Simulation summary

Task: estimate the r²SCAN result for ZnGePAs in Cc.
Answer: hole mass (harmonic mean over directions) 0.173 m_e

Q: What does optPBE-vdW give for a neutral Co monovacancy (V_{Co}) in CoRh5Mg2B2 in P4/mbm, No. 127 (supercell size: 40 atoms, reference: pure elements) (remark: doubtful: it includes the strain energy of another functional's geometry)?
A: The formation energy is 0.66 eV.